DFT results

We ran PET-MAD-S 1.6 (machine-learned potential) on ZrS2 (Fm-3m) and found that its energy relative to the P42/nmc structure is 67.59 meV/atom.
We ran PET-OMat-S+D3(BJ) (machine-learned potential) on baddeleyite TiO2 and found that its energy relative to the P42/nmc structure is -78.34 meV/atom.
We ran r2SCAN on ZrSe2 (Fm-3m) (remark: doubtful: it includes the strain energy of another functional's geometry) and found that its energy relative to the P42/nmc structure is 68.96 meV/atom.